Relaxed structures from a DFT study of N on O's site near the interface of amorphous Al2O3 on amorphous InGaZnO4

They can include metastable forms and reference structures, such as a clean host or a free molecule. Learned potentials proposed many of the starting structures, and made any amorphous part.

A periodic cell (Al52Ga20In20NO157Zn20, charge +5), relaxed in r2SCAN:
270
Lattice="11 0 0 0 11 0 0 0 25.6374" pbc="T T T"
O 7.514 9.386 0.223
O 0.565 10.12 0.233
In 2.524 3.879 0.447
In 9.488 9.787 0.547
Zn 3.445 0.581 0.703
O 5.787 7.079 0.699
Zn 6.343 10.696 0.854
O 5.722 3.094 1.134
Ga 5.635 5.172 1.067
In 3.679 7.479 1.071
O 1.509 7.829 1.153
O 9.123 4.274 1.274
O 3.797 5.34 1.274
In 0.221 6.21 1.289
O 10.836 1.167 1.604
Zn 10.691 3.088 1.559
O 3.518 9.828 1.57
O 2.889 2.177 1.673
Zn 1.623 9.661 1.894
O 0.881 4.446 2.253
O 8.504 7.32 2.394
O 5.917 0.186 2.632
Ga 5.993 2.071 2.595
N 9.663 7.268 2.605
O 8.932 10.306 2.581
O 6.417 5.281 2.85
Zn 8.128 4.193 2.978
O 4.411 7.644 3.09
Ga 10.382 0.302 3.175
O 7.683 2.238 3.227
Ga 2.885 2.033 3.485
O 0.523 9.752 3.497
O 1.136 6.766 3.643
In 4.327 9.802 3.557
O 4.708 2.572 3.865
Ga 1.386 4.872 3.983
O 2.934 0.312 4.056
Zn 4.989 4.624 4.077
In 6.254 7.168 4.121
Ga 10.899 8.042 4.103
In 7.494 10.628 4.162
Zn 3.019 7.097 4.407
O 1.706 3.003 4.464
O 9.298 4.092 4.549
O 3.218 5.171 4.58
O 10.231 1.226 4.723
O 6.039 9.229 4.663
Zn 8.462 2.278 5.025
O 8.047 6.948 5.115
Zn 1.748 10.178 5.072
O 3.129 8.821 5.218
O 6.242 4.053 5.524
Ga 5.494 2.367 5.625
Zn 10.974 3.021 5.594
O 6.784 1.069 5.705
O 0.779 4.963 5.819
O 8.689 10.125 5.82
O 10.752 8.196 5.87
In 8.284 5.081 6.045
O 5.209 6.646 5.959
In 2.664 4.087 6.416
O 3.93 2.277 6.568
In 8.725 8.232 6.748
In 4.684 8.471 6.711
Zn 0.274 6.501 6.833
O 1.01 10.709 6.774
In 9.969 0.421 6.904
O 9.376 2.495 6.862
Zn 2.474 1.036 7.174
O 1.257 2.657 7.216
O 4.482 10.493 7.223
Zn 5.639 5.398 7.432
O 9.434 6.289 7.466
O 1.716 7.504 7.631
In 6.564 10.895 7.601
O 6.868 8.748 7.715
Ga 0.922 9.151 7.845
O 7.394 4.508 7.862
O 3.986 4.479 7.977
O 8.448 0.374 8.412
O 6.038 1.886 8.496
In 8.044 2.605 8.548
Ga 4.359 2.706 8.535
O 10.174 8.981 8.478
O 4.238 8.295 8.848
O 3.28 1.17 9.023
In 0.286 3.113 8.989
Ga 3.929 10.216 9.044
Zn 8.499 5.573 9.098
O 10.948 1.045 9.262
O 5.935 6.135 9.33
O 2.057 9.738 9.258
Zn 2.431 7.462 9.409
O 9.453 3.849 9.641
In 6.303 8.201 9.704
O 5.65 10.394 9.852
Zn 1.633 0.445 10.038
O 1.76 3.979 10.08
Ga 10.059 7.971 10.066
O 8.35 7.162 10.223
O 0.567 6.963 10.34
In 9.393 0.214 10.399
O 4.562 3.394 10.364
Ga 4.761 5.261 10.417
Zn 6.017 1.296 10.494
O 7.916 1.742 10.61
O 3.263 6.427 10.764
Ga 2.917 3.007 11.223
O 9.821 9.391 11.271
O 2.104 1.42 11.595
In 1.256 5.425 11.644
In 9.104 3.012 11.751
O 3.407 9.339 11.833
Zn 7.56 6.43 11.996
Ga 4.239 7.532 12.01
O 5.928 8.454 11.965
O 5.444 5.913 12.083
O 5.178 1.249 12.212
O 10.106 1.066 12.341
O 10.911 3.788 12.274
Zn 5.004 10.344 12.333
O 8.114 4.685 12.448
O 2.878 4.249 12.556
Ga 0.876 1.228 12.937
Ga 9.82 8.973 13.073
O 8.315 7.83 13.245
Ga 2.272 9.123 13.286
O 0.542 8.277 13.398
Zn 4.376 4.917 13.486
O 3.242 7.335 13.512
Ga 5.963 2.024 13.643
O 7.841 2.222 13.698
O 0.653 5.624 13.675
Ga 6.698 8.492 13.813
O 1.473 10.752 13.841
O 5.894 3.83 13.995
O 6.238 10.244 14.046
Al 0.032 4.037 14.103
Al 7.728 4.134 14.091
O 0.757 2.409 14.307
O 9.515 10.051 14.53
Al 0.646 7.021 14.662
In 9.287 1.146 14.837
O 9.394 3.853 14.864
O 7.434 5.639 15.061
O 3.078 9.261 15.068
O 5.718 7.66 15.24
O 5.333 1.501 15.34
O 4.121 5.723 15.349
Al 3.632 7.547 15.33
O 10.186 7.291 15.586
Al 1.895 10.46 15.596
Al 6.161 10.97 15.662
O 3.033 3.413 15.755
O 1.966 6.813 15.766
Al 5.81 5.77 15.874
Al 1.365 2.523 16.048
O 0.644 4.269 16.014
Al 2.432 5.069 16.049
Al 9.803 9.041 15.997
Al 8.633 6.543 16.054
O 7.808 0.349 16.226
O 2.205 1.008 16.27
O 8.169 8.316 16.325
Al 4.58 2.805 16.363
O 0.431 9.706 16.363
O 10.494 1.911 16.514
Al 9.789 3.623 16.693
O 5.73 4.151 16.775
O 5.516 9.805 16.806
Al 6.511 8.284 16.945
O 8.063 2.848 17.242
O 8.932 5.202 17.21
O 3.955 7.705 17.274
O 6.66 6.445 17.394
Al 7.275 4.367 17.623
O 2.698 10.188 17.697
Al 7.879 1.189 17.785
O 2.479 5.232 17.821
Al 4.167 9.352 17.843
O 4.264 1.953 17.864
O 1.514 2.596 18.038
Al 2.609 1.067 18.109
Al 0.956 9.611 18.076
Al 2.72 6.902 18.29
O 10.31 3.561 18.53
Al 10.865 1.814 18.638
O 1.357 7.967 18.566
O 10.179 9.118 18.595
O 6.47 0.567 18.674
Al 1.171 4.309 18.654
O 6.769 8.553 18.725
O 9.293 0.853 18.786
O 0.842 0.232 18.851
O 0.138 5.75 19.05
Al 7.218 6.843 19.152
O 7.481 4.742 19.348
Al 9.445 5.064 19.294
Al 10.694 7.477 19.291
Al 5.065 1.53 19.404
O 8.953 6.853 19.384
O 4.557 9.374 19.632
Al 9.462 10.331 19.663
O 3.357 0.894 19.85
Al 6.384 10.004 19.794
O 3.502 6.753 19.883
O 1.968 4.226 20.294
O 5.915 2.834 20.393
O 5.969 6.42 20.35
O 0.429 1.954 20.476
O 7.987 10.187 20.547
Al 0.934 0.237 20.738
Al 6.118 4.653 20.728
Al 4.846 7.79 20.706
O 5.56 0.356 20.921
O 2.052 9.816 20.891
Al 3.747 10.491 20.94
Al 3.001 5.484 20.99
O 0.112 7.516 21.035
O 9.716 4.749 21.077
O 10.426 10.373 21.105
Al 1.357 3.032 21.449
O 6.192 8.776 21.487
Al 6.485 1.704 21.694
O 4.401 4.602 21.657
Al 1.707 8.211 21.779
Al 0.123 5.788 21.851
O 1.89 6.348 22.049
O 3.633 8.265 21.987
Al 7.627 9.515 22.129
O 8.194 2.127 22.194
Al 8.728 3.877 22.239
O 7.148 4.729 22.247
O 2.749 2.4 22.385
O 0.929 0.485 22.614
O 0.642 4.088 22.614
O 3.842 10.89 22.793
Al 4.143 3.342 22.883
Al 10.639 10.18 22.863
O 9.1 9.024 23.013
O 5.577 2.281 23.119
O 7.075 10.979 23.146
Al 2.462 0.883 23.276
O 0.809 8.857 23.309
O 10.316 6.096 23.397
Al 6.628 5.708 23.631
O 5.141 6.512 23.628
Al 4.178 7.923 23.606
Al 8.339 1.18 23.744
Al 5.341 10.771 23.729
O 9.268 3.826 23.948
Al 9.432 7.481 23.882
Al 0.01 4.327 24.217
O 7.723 7.031 24.188
O 9.843 0.333 24.314
O 5.407 9.085 24.281
O 4.036 3.419 24.649
O 2.897 8.062 24.771
O 2.157 0.9 24.964
Al 5.643 2.544 25.025
Al 1.15 8.48 25.047
O 7.522 1.995 25.092
O 6.622 4.592 25.053
Al 6.592 8.044 25.14
O 5.186 0.714 25.27
O 0.346 2.804 25.273
O 1.08 5.269 25.291
O 10.271 7.906 25.413
Al 0.437 0.995 25.46
Ga 8.219 3.691 25.455

A periodic cell (Al52Ga20In20NO157Zn20, charge +4, net moment 1 μB), relaxed in r2SCAN:
270
Lattice="11 0 0 0 11 0 0 0 25.6374" pbc="T T T"
O 7.472 9.277 0.287
O 0.364 10.056 0.294
In 2.44 3.868 0.354
Zn 3.399 0.607 0.694
Zn 6.409 10.735 0.79
O 5.97 7.048 0.923
In 9.435 9.3 0.878
O 5.701 3.06 1.148
Ga 5.566 5.015 1.105
In 3.492 7.418 1.063
O 9.176 4.336 1.244
O 3.758 5.337 1.162
In 0.005 6.2 1.183
O 1.371 7.807 1.171
Zn 10.774 3.126 1.545
O 3.447 9.844 1.527
O 10.888 1.228 1.611
O 2.877 2.229 1.627
Zn 1.565 9.674 1.88
O 9.318 7.33 2.161
O 0.796 4.593 2.288
O 5.974 0.208 2.593
O 8.997 10.35 2.648
Ga 6.046 2.107 2.652
O 6.378 5.203 2.883
Zn 8.209 4.265 2.96
In 6.407 7.325 3.002
O 4.308 7.663 2.974
Ga 10.451 0.384 3.184
O 7.764 2.311 3.186
Ga 2.953 2.096 3.439
N 9.439 7.447 3.506
In 4.36 9.838 3.453
O 0.615 9.829 3.578
O 1.317 6.865 3.736
O 4.742 2.564 3.89
O 3.019 0.356 3.995
Ga 1.509 4.963 3.963
In 7.552 10.609 4.141
O 8.317 7.329 4.155
Ga 0.123 8.131 4.247
O 6.178 9.024 4.325
O 1.808 3.101 4.409
Zn 3.118 7.155 4.493
Zn 5.239 4.859 4.585
O 10.336 1.398 4.667
O 9.064 4.393 4.677
O 3.345 5.258 4.74
Zn 8.1 2.536 5.112
O 3.387 8.871 5.236
Zn 1.978 10.273 5.153
Zn 10.714 3.252 5.522
O 6.771 0.945 5.599
Ga 5.34 2.107 5.639
O 6.378 3.674 5.66
O 0.753 4.93 5.743
O 8.817 10.14 5.758
O 5.978 6.378 5.993
O 10.941 8.251 6.024
In 7.911 5.275 6.163
In 2.578 3.934 6.379
In 5.275 8.409 6.357
O 3.797 2.118 6.592
In 10.073 0.587 6.668
O 9.214 2.553 6.757
Zn 0.253 6.382 6.849
O 1.036 10.652 6.788
O 4.865 10.458 6.926
In 9.023 8.442 6.969
O 1.051 2.594 7.222
O 9.341 6.373 7.304
Zn 2.253 1.052 7.44
O 7.096 8.732 7.644
In 6.81 10.907 7.606
O 1.7 7.286 7.685
Ga 1.026 9.005 7.822
O 3.974 4.38 7.853
Zn 5.602 5.418 7.85
O 7.436 4.651 8.122
O 8.724 0.396 8.347
O 6.121 1.859 8.409
O 4.529 8.235 8.378
Ga 4.418 2.655 8.504
In 8.06 2.671 8.548
O 10.321 8.926 8.629
Ga 4.132 10.16 8.629
O 3.419 1.052 9.022
Zn 2.98 7.286 9.04
O 2.347 9.599 9.048
In 0.399 2.865 9.195
Zn 8.944 5.557 9.193
O 0.326 0.828 9.592
O 9.561 3.689 9.644
O 5.608 6.14 9.629
O 5.766 10.332 9.649
In 6.305 8.161 9.658
O 1.909 3.864 10.047
O 8.167 7.196 10.175
Ga 9.94 7.915 10.171
O 4.646 3.308 10.311
O 10.797 6.339 10.273
In 9.533 0.197 10.391
Zn 2.046 10.993 10.363
Zn 6.069 1.176 10.469
O 7.963 1.647 10.575
Ga 4.555 5.166 10.803
O 3.083 6.546 10.769
Ga 3.039 2.862 11.21
O 9.778 9.359 11.31
In 1.195 5.322 11.5
O 2.212 1.345 11.722
In 9.071 2.97 11.781
O 3.165 9.519 11.814
Zn 7.413 6.365 11.938
Ga 4.101 7.597 12.004
O 5.713 8.602 11.957
O 5.166 1.256 12.174
O 10.954 3.644 12.215
O 3.158 4.357 12.266
O 5.356 6.054 12.28
O 8.039 4.644 12.405
Zn 4.822 10.399 12.417
O 10.05 1.03 12.474
Ga 0.846 1.267 12.946
Ga 9.701 8.914 13.095
O 8.16 7.818 13.188
O 0.455 8.241 13.322
Ga 2.152 9.165 13.333
O 3.147 7.453 13.53
Ga 5.92 2.01 13.647
Zn 4.325 4.924 13.642
O 0.762 5.549 13.583
O 7.795 2.206 13.7
Ga 6.545 8.495 13.75
O 1.318 10.758 13.91
O 5.847 3.799 14.016
Al 0.033 4.008 14.025
Al 7.671 4.129 14.062
O 6.138 10.256 14.068
O 0.865 2.463 14.299
Al 0.627 6.961 14.547
O 9.435 9.992 14.546
In 9.246 1.094 14.791
O 9.382 3.885 14.789
O 7.369 5.622 15.066
O 3.02 9.318 15.111
O 5.68 7.683 15.266
O 5.268 1.499 15.351
O 4.052 5.774 15.4
O 10.141 7.252 15.445
Al 3.544 7.591 15.351
Al 1.814 10.479 15.635
O 1.88 6.833 15.739
Al 6.101 10.975 15.68
O 3.004 3.458 15.78
Al 5.756 5.805 15.901
Al 1.345 2.544 16.049
O 0.591 4.289 15.988
Al 8.616 6.518 15.99
Al 9.787 8.985 15.974
Al 2.334 5.098 16.073
O 7.755 0.355 16.219
O 2.173 1.018 16.296
Al 4.546 2.822 16.374
O 8.184 8.265 16.376
O 0.372 9.681 16.403
O 10.462 1.924 16.462
Al 9.787 3.653 16.63
O 5.682 4.17 16.79
O 5.491 9.805 16.845
Al 6.512 8.294 16.955
O 8.045 2.871 17.21
O 8.916 5.216 17.173
O 3.868 7.717 17.285
O 6.596 6.457 17.417
Al 7.253 4.386 17.594
O 2.644 10.178 17.746
Al 7.85 1.217 17.762
O 2.343 5.269 17.841
O 4.219 1.962 17.877
Al 4.122 9.352 17.852
O 1.481 2.608 18.033
Al 2.561 1.068 18.12
Al 0.897 9.589 18.118
Al 2.676 6.907 18.336
O 10.312 3.615 18.495
Al 10.835 1.839 18.623
O 1.269 7.916 18.584
O 6.443 0.61 18.68
O 6.763 8.562 18.745
O 10.147 9.132 18.675
O 0.798 0.242 18.84
O 9.258 0.892 18.776
Al 1.172 4.285 18.772
Al 7.207 6.839 19.146
O 7.432 4.74 19.33
Al 9.412 5.026 19.335
O 8.952 6.808 19.331
Al 5.018 1.554 19.413
Al 10.647 7.496 19.405
O 0.188 5.687 19.501
O 4.539 9.379 19.646
Al 9.428 10.38 19.683
Al 6.357 10.032 19.783
O 3.306 0.902 19.87
O 3.532 6.737 19.878
O 2.156 4.115 20.294
O 0.435 1.99 20.434
O 5.837 2.863 20.431
O 5.993 6.446 20.398
O 7.943 10.216 20.553
Al 0.924 0.253 20.715
Al 6.103 4.676 20.745
Al 4.838 7.8 20.721
O 5.522 0.371 20.917
O 2.027 9.784 20.873
Al 3.708 10.493 20.942
Al 2.998 5.495 21.016
O 9.564 4.686 21.083
O 10.971 7.65 21.128
O 10.379 10.479 21.118
Al 1.41 2.993 21.446
O 6.159 8.791 21.544
Al 0.072 5.792 21.646
Al 6.449 1.706 21.695
O 4.421 4.703 21.782
Al 1.613 8.197 21.788
O 1.826 6.353 21.974
O 3.623 8.199 22.026
Al 7.611 9.536 22.138
O 8.14 2.123 22.193
Al 8.659 3.853 22.274
O 7.083 4.721 22.297
O 2.772 2.395 22.443
O 0.971 0.516 22.543
O 0.62 4.078 22.512
O 3.826 10.866 22.8
Al 4.154 3.351 22.901
Al 10.622 10.251 22.863
O 9.083 9.054 23.005
O 5.561 2.258 23.139
O 7.057 10.983 23.168
Al 2.451 0.864 23.303
O 10.29 6.045 23.267
O 0.795 8.925 23.331
Al 8.344 1.181 23.738
Al 6.628 5.703 23.685
Al 9.441 7.459 23.746
Al 4.146 8.002 23.662
Al 5.327 10.803 23.738
O 9.256 3.803 23.955
O 5.254 6.695 24
Al 10.996 4.383 24.103
O 9.898 0.446 24.191
O 7.754 7.011 24.174
O 5.354 9.152 24.374
O 4.048 3.434 24.662
O 2.827 8.054 24.796
O 2.055 0.764 24.973
Al 5.643 2.532 25.035
Al 1.063 8.481 25.049
O 7.523 1.984 25.108
O 6.617 4.565 25.084
Al 6.508 7.952 25.104
O 0.392 2.824 25.243
O 1.03 5.295 25.241
O 5.162 0.737 25.281
O 10.282 7.753 25.304
Al 0.316 0.955 25.442
Ga 8.237 3.675 25.472

A periodic cell (Al52Ga20In20NO157Zn20, charge +4, net moment 1 μB), relaxed in r2SCAN:
270
Lattice="11 0 0 0 11 0 0 0 25.6374" pbc="T T T"
In 2.439 3.876 0.347
O 7.467 9.28 0.287
O 0.354 10.056 0.295
Zn 3.387 0.615 0.698
Zn 6.391 10.725 0.795
O 5.955 7.066 0.926
In 9.426 9.307 0.883
O 5.702 3.065 1.141
Ga 5.569 5.026 1.086
In 3.492 7.425 1.061
O 9.171 4.333 1.234
O 3.758 5.342 1.161
In 10.994 6.205 1.175
O 1.369 7.806 1.167
Zn 10.776 3.13 1.541
O 3.433 9.859 1.543
O 10.875 1.23 1.614
O 2.857 2.239 1.629
Zn 1.551 9.672 1.88
O 9.303 7.333 2.175
O 0.781 4.607 2.288
O 5.958 0.213 2.596
Ga 6.037 2.109 2.642
O 8.98 10.351 2.656
Zn 8.208 4.244 2.946
O 6.387 5.214 2.858
In 6.391 7.342 3.014
O 4.296 7.675 2.976
Ga 10.429 0.392 3.191
O 7.754 2.292 3.195
Ga 2.928 2.118 3.443
N 9.42 7.447 3.516
In 4.35 9.855 3.465
O 0.6 9.838 3.577
O 1.297 6.889 3.736
O 4.725 2.595 3.865
O 3.019 0.385 4.021
Ga 1.475 4.989 3.965
O 8.299 7.298 4.167
In 7.536 10.627 4.156
Ga 0.097 8.146 4.259
O 6.162 9.041 4.342
O 1.785 3.128 4.416
Zn 5.212 4.852 4.497
Zn 3.099 7.176 4.486
O 9.1 4.368 4.648
O 10.312 1.397 4.684
O 3.337 5.279 4.728
Zn 8.151 2.528 5.115
Zn 1.953 10.278 5.137
O 3.369 8.886 5.239
Zn 10.774 3.237 5.531
O 6.747 0.963 5.628
Ga 5.352 2.166 5.611
O 6.396 3.715 5.569
O 0.744 4.982 5.749
O 8.819 10.151 5.75
O 5.955 6.419 5.951
O 10.919 8.284 6.034
In 7.913 5.318 6.056
In 2.595 4.027 6.392
In 5.216 8.418 6.409
O 3.826 2.212 6.583
In 10.063 0.578 6.718
O 9.253 2.549 6.783
O 1.047 10.692 6.781
Zn 0.221 6.424 6.865
In 8.994 8.485 6.997
O 4.787 10.452 6.986
O 1.096 2.69 7.209
Zn 2.286 1.121 7.338
O 9.289 6.408 7.284
O 1.722 7.327 7.642
In 6.724 10.936 7.633
Zn 5.599 5.454 7.738
O 7.056 8.754 7.672
Ga 1.026 9.036 7.81
O 3.968 4.446 7.91
O 7.392 4.593 7.968
O 8.647 0.371 8.342
O 6.089 1.898 8.46
Ga 4.393 2.701 8.535
In 8.064 2.67 8.54
O 4.483 8.217 8.467
O 10.327 8.954 8.627
Ga 4.082 10.135 8.708
O 3.385 1.104 8.979
In 0.349 3.043 9.138
Zn 8.653 5.598 9.104
Zn 2.871 7.248 9.098
O 2.279 9.658 9.097
O 0.182 0.977 9.402
O 5.864 6.131 9.537
O 9.499 3.838 9.628
In 6.336 8.194 9.693
O 5.732 10.35 9.692
Zn 1.884 0.232 10.139
O 1.894 3.914 10.065
O 8.283 7.191 10.195
Ga 10.056 7.909 10.191
O 0.204 6.565 10.319
In 9.514 0.197 10.365
O 4.614 3.367 10.369
Zn 6.071 1.209 10.483
O 7.967 1.694 10.545
Ga 4.753 5.217 10.66
O 3.259 6.45 10.749
Ga 2.984 2.939 11.264
O 9.803 9.373 11.305
O 2.178 1.351 11.646
In 1.235 5.333 11.614
In 9.092 2.975 11.767
O 3.307 9.376 11.846
Zn 7.519 6.389 11.99
Ga 4.173 7.56 12.024
O 5.836 8.526 11.952
O 5.181 1.231 12.181
O 10.974 3.606 12.24
O 5.414 5.977 12.242
O 10.068 1.001 12.365
O 8.079 4.643 12.431
Zn 4.886 10.358 12.4
O 2.918 4.239 12.526
Ga 0.842 1.241 12.905
Ga 9.756 8.967 13.1
O 8.24 7.825 13.231
Ga 2.199 9.106 13.307
O 0.477 8.247 13.38
O 3.172 7.348 13.522
Ga 5.932 1.996 13.648
Zn 4.323 4.899 13.587
O 0.584 5.565 13.63
O 7.808 2.179 13.676
Ga 6.612 8.479 13.78
O 1.391 10.737 13.841
O 5.858 3.787 14.021
Al 0.006 3.966 14.057
Al 7.68 4.105 14.072
O 6.167 10.23 14.07
O 0.711 2.339 14.346
Al 0.591 6.963 14.608
O 9.465 10.035 14.559
In 9.273 1.141 14.831
O 9.361 3.796 14.837
O 7.397 5.608 15.068
O 3.016 9.26 15.096
O 5.279 1.477 15.346
Al 3.552 7.537 15.339
O 5.686 7.648 15.253
O 4.065 5.725 15.4
O 10.141 7.27 15.544
Al 1.819 10.455 15.579
O 1.892 6.786 15.74
Al 6.121 10.958 15.68
O 2.992 3.406 15.774
Al 5.769 5.763 15.879
O 0.595 4.243 15.98
Al 8.6 6.528 16.036
Al 9.774 9.011 16.002
Al 1.335 2.501 16.067
Al 2.349 5.054 16.068
O 7.767 0.356 16.229
O 2.17 0.977 16.29
Al 4.546 2.794 16.368
O 8.15 8.292 16.355
O 0.387 9.684 16.384
O 10.465 1.9 16.56
Al 9.786 3.632 16.671
O 5.69 4.14 16.789
O 5.487 9.789 16.834
Al 6.486 8.27 16.949
O 8.047 2.857 17.249
O 8.921 5.2 17.193
O 3.885 7.691 17.283
O 6.621 6.431 17.401
Al 7.249 4.372 17.607
Al 7.848 1.2 17.782
O 2.347 5.24 17.838
O 2.658 10.159 17.763
O 4.223 1.934 17.871
Al 4.128 9.329 17.852
O 1.496 2.586 18.038
Al 2.565 1.04 18.118
Al 0.911 9.579 18.096
Al 2.676 6.884 18.322
O 10.326 3.607 18.516
Al 10.832 1.814 18.604
O 1.272 7.903 18.564
O 10.144 9.12 18.639
O 6.438 0.585 18.685
O 6.742 8.535 18.74
O 0.798 0.222 18.837
O 9.25 0.874 18.799
Al 1.176 4.262 18.777
Al 7.204 6.821 19.149
O 7.426 4.738 19.339
Al 9.418 5.024 19.331
O 8.952 6.806 19.323
Al 5.015 1.536 19.413
Al 10.653 7.486 19.388
O 0.194 5.681 19.499
O 4.539 9.365 19.651
Al 9.43 10.353 19.678
Al 6.353 10.011 19.782
O 3.308 0.891 19.874
O 3.522 6.725 19.875
O 2.154 4.101 20.299
O 0.435 1.973 20.431
O 5.833 2.85 20.428
O 5.983 6.433 20.396
O 7.944 10.176 20.546
Al 0.92 0.24 20.71
Al 6.095 4.665 20.746
Al 4.83 7.788 20.719
O 5.524 0.355 20.922
O 2.026 9.775 20.877
Al 3.706 10.481 20.942
Al 2.991 5.486 21.016
O 9.557 4.693 21.083
O 10.972 7.647 21.113
O 10.379 10.456 21.113
Al 1.401 2.979 21.446
Al 0.067 5.791 21.64
O 6.152 8.772 21.553
Al 6.446 1.696 21.693
O 4.416 4.694 21.782
Al 1.609 8.189 21.784
O 1.82 6.345 21.975
O 3.616 8.188 22.025
Al 7.604 9.523 22.139
O 8.135 2.12 22.19
Al 8.655 3.851 22.268
O 7.075 4.714 22.297
O 2.762 2.386 22.449
O 0.961 0.504 22.543
O 0.61 4.07 22.507
O 3.819 10.858 22.802
Al 4.147 3.34 22.898
Al 10.616 10.242 22.86
O 9.079 9.05 23.008
O 5.553 2.243 23.137
O 7.056 10.978 23.163
Al 2.441 0.853 23.302
O 10.29 6.048 23.265
O 0.785 8.913 23.331
Al 8.34 1.177 23.734
Al 6.623 5.707 23.677
Al 9.438 7.457 23.749
Al 4.144 8.008 23.66
Al 5.324 10.808 23.735
O 9.252 3.805 23.948
O 5.25 6.698 24.002
Al 10.992 4.383 24.098
O 9.892 0.444 24.19
O 7.749 7.013 24.172
O 5.352 9.157 24.373
O 4.048 3.434 24.66
O 2.827 8.066 24.797
O 2.046 0.761 24.974
Al 5.639 2.526 25.032
Al 1.059 8.481 25.049
O 7.516 1.987 25.099
O 6.617 4.576 25.081
Al 6.503 7.956 25.102
O 0.386 2.823 25.242
O 1.026 5.295 25.238
O 5.154 0.735 25.285
O 10.272 7.752 25.313
Al 0.307 0.955 25.442
Ga 8.232 3.677 25.462
